Simulation summary

Q: What does r2SCAN give for Cr4RuRh (space group F-43m)?
A: The mean atomic volume is 12.1 A^3/atom.

Task: estimate the r²SCAN+rVV10 result for C8H17N3O5 (space group P2_1).
Answer: mean atomic volume 8.3 A^3/atom